Calculations on Pu3 Sb4 in I-43d with r2SCAN+rVV10 yield an atomic volume of 27.9 Å³/atom.
With r2SCAN, we obtain for Ca2CoIrO6 in P21/c an atomic volume of 11.2 Å³/atom.
Calculations on In2 Si1 Te4 in I-4 with r2SCAN+rVV10 yield an atomic volume of 35.7 Å³/atom.
Calculations on Hf7ZrO16 in I-4m2 with r2SCAN yield an atomic volume of 11.1 Å³/atom.
Calculations on Al10 Ba7 in R-3m with r2SCAN yield an atomic volume of 30.8 Å³/atom.
With r2SCAN+rVV10, we obtain for Ag1 Ho1 Te2 in P-421m an atomic volume of 28.9 Å³/atom.
Calculations on Nd3BiO6 in R-3 with r2SCAN yield an atomic volume of 17.3 Å³/atom.
With r2SCAN+U+rVV10, we obtain for Fe1 Mg4 O5 in C2/m an atomic volume of 9.4 Å³/atom.